Crystal & Theory & Volume [A^3/atom] \\
\hline
L10 PdAu & r2SCAN & 16.2 \\